Simulation summary

## Ir(111) covered by a quarter monolayer of fcc-hollow O in a (2×2) structure, band of the C-H stretch of CH bonded to two C and Pt (3 modes per cell) at the reacting site after the step Pt(MeCp)Me3 → C9H15Pt* + H* (Pt(MeCp)Me3 dissociates at a C-H bond of the ring's methyl), A_cell = 1.0 nm²
r2SCAN+rVV10 results
remark: such values missed their lab check in r2SCAN+rVV10; the product may have lower forms
intensity-weighted mean harmonic frequency: 3222 1/cm
anharmonic frequency (Morse estimate): 3097 1/cm
ω_harm (D in place of H): 2390 1/cm

## amorphous indium gallium oxide with an atomic In:Ga ratio of 1:2, O atom (bonded to 3 In and 1 Ga; 3.76 Å from the defect) at an O vacancy (charge +2; the missing O was bonded to 1 In and 2 Ga; nearest metals In at 2.1 Å, Ga at 2.2 Å, Ga at 2.4 Å, Ga at 3.0 Å and Ga at 3.7 Å)
DFT-r2SCAN results
remark: such values missed their lab check; a learned potential made the glass; includes a lasting rearrangement of the glass
C_Q(¹⁷O): 2.11 MHz
asymmetry parameter of the nuclear quadrupole interaction: 0.58

## cubic CuPd (space group Pm-3m, no. 221), under [100] uniaxial tensile stress
RPBE results
remark: so low a stress is rough, and there may be a later peak
σ_true at 1% tensile strain: 0.37 GPa
σ_true at 2.5% tensile strain: 0.80 GPa

## theta-Al2O3, V_Al, 4-fold O-coordinated Al site, mean distance 1.77 Å, total magnetic moment 2 μB for q = -1 and 1 μB for q = -2, metastable configuration for q = -1
HISS + one-dimensional multiphonon theory with HSE06 coupling results
remark: from an extrapolated curve; near or past the s-wave limit, so it only shows fast capture; depends on where the coupling is taken; such values missed their lab check badly, and real capture can be far faster
direct multiphonon hole capture cross-section at room temperature, charge state -2: 6.6e-13 cm²

## wurtzite GaN with Cr on 8.33% of the cation sites, stress-free, one quasi-random Ga44Cr4N48 cell, single domain
r2SCAN+rVV10 results
remark: this method missed its lab check; the gap is narrow, which makes responses unsure
piezoelectric charge constant d33: 3.1 pm/V
piezoelectric charge constant d31: -1.5 pm/V
piezoelectric charge constant d15: -3.0 pm/V
d33,f (clamped film, along c): 2.24 pm/V

## beta-Ga2O3 (space group C2/m, no. 12), (Hf_Ga + Li_Ga) complex, charge +1, spin 1, on the Ga site with 4 O at a mean 1.84 Å and the Ga site with 6 O at a mean 2.00 Å, about C1 symmetry, nucleus: Hf with 6 O at 2.02 to 2.15 Å, part of the defect, 4.85 Å from the atom with the most spin
r2SCAN on HSE06 geometries results
remark: the isotropic part lacks core polarization
A_iso(¹⁷⁷Hf): -0.09 MHz
¹⁷⁷Hf anisotropic hyperfine parameter b (A∥ = a + 2b): 0.02 MHz

## phosphorus atom adsorbed on the Si termination of NbSi2(10-12), 1.0 P/nm², most stable site
rev-vdW-DF2 results
P z-coordinate relative to the top atoms of the clean slab (positive towards vacuum): 0.78 Å
nearest-neighbor P–Si distance: 2.24 Å
nearest-neighbor P–Nb distance: 2.66 Å
Bader effective charge of P: -1.00 e

## monolayer graphene in vacuum, one impact of a neutral 25 eV Ar atom, incident along the normal, aimed at a point 0.1 Å from the highest C atom, on a line that passes 0.10 Å from C at the top and 1.36 Å from C at the top, slab at 0 K, depths below the host's highest atom, negative above it
r2SCAN molecular dynamics results
remark: one trajectory, not a mean
instantaneous projectile kinetic energy (t = 1.2 fs): 25.03 eV
instantaneous projectile kinetic energy (t = 7.1 fs): 24.80 eV
instantaneous projectile kinetic energy (t = 13.1 fs): 22.72 eV
instantaneous projectile kinetic energy (t = 19.8 fs): 14.13 eV
instantaneous projectile kinetic energy (t = 23.1 fs): 8.95 eV
instantaneous projectile kinetic energy (t = 33.3 fs): 0.88 eV

## bare cubic TaN(100), distorted, N atom (bonded to 2 C and Hf, and to Ta of the surface; N-C 1.47 Å, N-Hf 2.12 Å, N-surface Ta 2.35 Å) of intact adsorbed Hf(NMe2)4, coverage 0.65 per nm²
r2SCAN ΔSCF on r2SCAN+rVV10 geometries results
remark: its lab check passed, but had no case like this; the thin slab distorts; the surface is metastable, as it has a lower form; the slab is probably too thin, so it may be 0.4 eV off; the hole is probably overscreened in this small cell
BE(N 1s) relative to the Fermi edge with single-line experimental calibration: 399.94 eV
N 1s core-level shift with respect to the substrate line: 1.52 eV
N 1s XPS shift due to final-state effects, measured from the substrate's own peak: 1.24 eV

## monoclinic ZrO2, (Sc_Zr + Sc_Zr) complex, charge -1, spin 1/2, about C1 symmetry, nucleus: O with 2 Zr at 2.02 to 2.13 Å and 1 Sc at 2.06 Å, 2.79 Å from the atom with the most spin
r2SCAN on HSE06 geometries results
remark: this charge is never the stable one; in a test radical the isotropic part was over 25% off the all-electron value
¹⁷O Fermi contact term: -7.19 MHz
uniaxial hyperfine constant b of the oxygen-17 nucleus (A∥ = a + 2b): -6.46 MHz

## in-plane diffusion of Ti in the Σ3 (112)/[1-10] symmetric tilt GB of BCC W
RPBE results
remark: the same calculation in r2SCAN missed its lab check
Arrhenius activation energy for diffusion along [1-10], including any point-defect formation term: 4.46 eV
Arrhenius activation energy for diffusion along [11-1], including any point-defect formation term: 4.38 eV
activation energy difference relative to bulk diffusion, along the easiest direction: -0.60 eV
minimum Qgb plus segregation energy, relative to lattice diffusion: -0.45 eV

## HfZrO4 (space group Pc, no. 7), (C_O + Si_Hf) complex, polar orthorhombic phase, Hf and Zr in alternate (001) planes, charge -1, spin 1/2, on the O site with 2 Hf and 2 Zr at a mean 2.19 Å, about C1 symmetry, nucleus: O with 2 Hf at 2.07 to 2.12 Å and 1 Zr at 2.14 Å, 4.39 Å from the atom with the most spin
DFT-HSE06 results
remark: this charge is never the stable one
smallest-magnitude principal value of the ¹⁷O hyperfine tensor: -6.58 MHz
principal component of A(¹⁷O) with the second-largest magnitude: -6.61 MHz
principal component of A(¹⁷O) with the largest absolute value: -13.4 MHz
core-polarization contribution to the ¹⁷O isotropic hyperfine coupling constant: 1.73 MHz

## gaseous Ti(allyl)Cl3, name: (allyl)trichlorotitanium
CCSD(T)//ωB97X-D3(BJ) results
remark: not checked against measurements
ionization energy without geometry relaxation: 9.22 eV
AIE (cation rearranges): 8.90 eV
VEA: 1.88 eV
EA_adiab: 2.31 eV
vertical detachment energy (VDE) of the anion: 2.65 eV

## monoclinic HfO2(001) on amorphous SiO2, Hf atom (bonded to 6 O at 2.02 to 2.81 Å; 3.1 Å from the defect's centre; 1.1 Å into the monoclinic HfO2 from the interface) at an O vacancy (charge -2; 3.4 Å into the monoclinic HfO2 from the interface) in a stack
PBEsol ΔSCF on HSE06 geometries results
remark: atoms' shifts narrowly missed their lab check; one small model of the interface; the frozen core made Hf's shifts 21% too large in test molecules
ΔBE (Hf 4f, same atom, with defect minus without): -1.15 eV
initial-state Hf 4f binding energy shift relative to the same atom in the defect-free structure: -0.39 eV
ΔEB^final(Hf 4f), screening term only, vs. the same atom without the defect: -0.76 eV

## amorphous gallium zinc oxide with an atomic Ga:Zn ratio of 2:1, O atom (bonded to 2 Ga and 1 Zn at 1.81 to 1.99 Å), quenched sample no. 4, free of defects
r2SCAN with semicore states results
remark: such values missed their lab check; a learned potential made the glass
C_Q(¹⁷O): 5.05 MHz

## amorphous 5:1:3 indium-gallium-zinc oxide, Ga atom (bonded to 4 O; 3.93 Å from the defect) at interstitial H (charge -1; as H on metal; nearest metals Zn at 1.7 Å, In at 1.9 Å, Zn at 2.5 Å, Ga at 2.9 Å and In at 3.2 Å)
DFT-r2SCAN results
remark: not checked against measurements; a learned potential made the glass; usually not the lowest form at this charge; without the cell's charged background, about 0.2 eV higher per unit of positive charge; with the core hole its sign may differ
initial-state ΔBE(Ga 1s) vs. the Ga mean in the defect-free film: 0.12 eV
initial-state Ga 1s core-level shift (CLS) from the same atom's binding energy in the pristine structure: -0.03 eV

## anatase TiO2 (I41/amd) with Sb/(Sb+Ti) = 1.56% (4.6×10²⁰ cm⁻³), neutral dopants in a periodic supercell, undoped r2SCAN lattice parameters, without SOC
TASK on r2SCAN geometries results
remark: the same calculation in HSE06 missed its lab check
calculated ΔEg (undoped host, same electron density, jellium background): 0.027 eV
electron optical effective mass (undoped host, same electron concentration, jellium background): 0.812 m_e
unscreened plasma energy ħω_p of the undoped host at the same electron density in jellium: 0.881 eV

## Ga-N bond breaking by HCl(aq) in GaN modeled as a Ga(OH)F(H2O)-NHGa(OH)2(H2O) cluster, reactants plus 3 explicit H2O, preformed etchant complex conc. 1 M, incoming group attaches to the metal first
ωB97M-V/C-PCM//B3LYP-D4 results
remark: this method missed its lab check; the change with temperature is unreliable; the metal has fewer neighbors than in many solids, so may react far more easily than its film; the metal may hold too few waters; ωB97M-V's barriers on metals are below measured ones; forms with a further bridge, which can be much lower, were left out
common logarithm of the transition-state theory (TST) rate per bond per second with 1 molar pre-associated etchant at 80 °C: 5.9

## a regular In-O bond near the interface of Al2O3 on cation-terminated In0.5Ga0.5As(001), 0.5 Å into the amorphous Al2O3 from interface 1, the upper cation-terminated (001) face of In0.5Ga0.5As against Al2O3, total charge 0, reaction: among the atoms of In-O + H2, a step that breaks As-In, As-In, Ga-O, In-O and H-H and forms In-O, In-O, Ga-H and O-H
r2SCAN+rVV10 results
remark: one path at one site in one model; a more direct path may be much lower; not checked against measurements
relative energy of the transition state (zero: separated neutral site and H2 gas molecule): 0.96 eV

## orthorhombic Hf0.5Zr0.5O2(100) on amorphous SiO2, O atom (bonded to 2 Si at 1.70 to 1.75 Å, 1 Zr at 2.33 Å and 1 Hf at 2.59 Å; 2.3 Å from the defect's centre; 0.2 Å into the amorphous SiO2 from the interface) at an O vacancy (charge 0; 0.4 Å into the orthorhombic Hf0.5Zr0.5O2 from the interface) in a stack
HSE06 ΔSCF results
remark: atoms' shifts narrowly missed their lab check; one small model of the interface; the alloy is an ordered stand-in; includes this model's interface dipole
ΔEB(O 1s) relative to the mean defect-free o-Hf0.5Zr0.5O2 line: 2.09 eV

## rock salt Zn0.67Mg0.33O with Sr on 16.7% of the cation sites, stress-free, one quasi-random Zn24Mg16Sr8O48 cell
DFT (LDA) results
remark: the same calculation in r2SCAN+rVV10 missed its lab check
energy relative to the wurtzite-type (B4) structure: 48.3 meV per formula unit

## monoclinic HfO2 (space group P21/c), Sn on Hf's site next to interstitial H, net spin 1 μB at charge -2 and 0 μB at charge -3
DFT-HSE06 results
remark: one charge is never the lowest (negative U); the pair isn't bound at some charges; the host also self-traps holes; such barriers missed their lab check, and real ones can be far lower
Eb (Marcus), hole capture, q = -3: 2.06 eV

## reaction RhCp(CO)2* + O* → Rh(cyclo[CCHCHCHCH])(CO)2* + OH* on Rh(211) precovered with 7.9 O per nm², lateral cell area: 1.78 nm²
harmonic transition-state theory on rev-vdW-DF2 results
remark: this method missed its lab check on clean surfaces' barriers; the layer rearranges into a higher form than its reference, and a lower one may exist; an adsorbate's ring lies on the surface, and has nearly left its metal; the barrier may be too high, as the path starts above the reactants' lowest state; may be too fast, as any rise to the separated fragments isn't counted
log₁₀(k1/s⁻¹), forward step, per site with θ = 1 for each adsorbed reactant, T = 200 °C: -2.0
log₁₀(k1/s⁻¹), forward step, per site with θ = 1 for each adsorbed reactant, T = 300 °C: 0.7
log₁₀(k1/s⁻¹), forward step, per site with θ = 1 for each adsorbed reactant, T = 400 °C: 2.6

## In-doped antipolar orthorhombic Pbca HfO2 with 6.25% In on the cation sites and 1.56% charge-compensating O vacancies on the O sites, εxx = εyy = -2% referred to the polar phase's (111) plane, this phase's own lowest-energy orientation, one SQS realization, Hf30In2O63
DFT-PBEsol results
remark: not checked against measurements
energy relative to the polar orthorhombic Pca2_1 film: -10.0 meV per formula unit

## amorphous 3:2:1 indium-gallium-zinc oxide, O atom (bonded to 2 In, 1 Ga and 1 Zn at 1.86 to 2.48 Å), quenched sample no. 8, free of defects
r2SCAN with semicore states results
remark: such values missed their lab check; a learned potential made the glass; the sign means little, as η is near 1
C_Q(¹⁷O): 3.78 MHz

## 4H-SiC, complex formed by a substitutional vanadium impurity at the Si site and an interstitial F atom, 4H polytype, charge +1, spin 1/2, on the quasi-cubic site of Si, about C1 symmetry, nucleus: Si with 4 C at 1.82 to 1.97 Å and 1 V at 2.57 Å, 2.57 Å from the atom with the most spin
r2SCAN on HSE06 geometries results
net unpaired spin inside the atomic Voronoi polyhedron: 0.016 electrons

## the reaction Ti(CH3CH(CH3)O)4* → Ti(CH3CH(CH3)O)3* + CH3CH(CH3)O* on Si-terminated C54-TiSi2(111) precovered with 8.8 Si per nm², 1.82 nm² cell
r2SCAN+rVV10//rev-vdW-DF2 results
remark: the same calculation in rev-vdW-DF2 missed its lab check on clean surfaces' barriers; the search may have missed a lower arrangement of the layer; the path may rise further; only an estimate, as no saddle converged
forward barrier Ea,fwd, referenced to the adsorbed reactant: 0.29 eV
apparent activation energy relative to the gas-phase reactant: -1.60 eV

## amorphous InGaZnO4 (a-InGaZnO4), metal with a share of the trapped electrons at an O vacancy holding one H (charge -1; with two electrons trapped on metals)
HSE06 ΔSCF on r2SCAN geometries results
remark: not checked against measurements; a learned potential made the glass; some sites may ionize in a larger cell; some sites aren't minima in HSE06; some sites include a lasting rearrangement of the glass; most sites are probably less stable than at charge +1
Ga 2p ΔBE spread (1σ over the 36 selected sites that are Ga): 0.30 eV

## cubic ZrN (space group Fm-3m, no. 225), B_i, ground-state configuration, B kicks out N and occupies its site, 1 N neighbours, host N off lattice sites
DFT-r2SCAN results
closest B-N contact: 1.47 Å
B–vacancy distance (vacancy on the nearest ideal N site): 0.07 Å

## wurtzite GaN (space group P63mc, no. 186), (Fe_Ga + Sc_Ga) complex, charge 0, spin 5/2, about C1 symmetry, nucleus: Ga with 4 N at 1.93 to 1.96 Å, 3.21 Å from the atom with the most spin
r2SCAN on HSE06 geometries results
remark: the isotropic part lacks core polarization; in a test radical the isotropic part was over 25% off the all-electron value
A_iso(⁶⁹Ga): 8.43 MHz
anisotropic part (A∥ − a_iso)/2 of the ⁶⁹Ga hyperfine interaction: 1.17 MHz

## reaction of the HF2⁻ anion with WO2(OH)–OWO2OH (model compound for WO3) that cleaves the W–O linkage in water, 1 supplementary explicit water, [etchant] 1 mol/L, the new group coordinating to the metal as the first step
r2SCAN-D4/SMD//B3LYP-D4 results
remark: this method missed its lab check; the metal has fewer neighbors than in many solids, so may react far more easily than its film; the metal may hold too few waters; with so few waters the barrier may be far off; ωB97M-V's barriers on metals are below measured ones; forms with a further bridge, which can be much lower, were left out
effective activation Gibbs energy at 25 °C (maximum rise above the lowest preceding minimum, reactants included): 32.3 kJ/mol
log10(k_Eyring/s⁻¹) per bond at 25 °C with 1 mol/L etchant: 7.1

## formation of Si(CH3)3 and HCl from SiH(CH3)3 and a free Cl atom via gas-phase abstraction
ωB97M-V//ωB97X-D3(BJ) results
remark: this method missed its lab check on activation energies; the saddle lies below the separated products
ΔH‡(298 K) relative to separated reactants on the doublet surface: -56.8 kJ/mol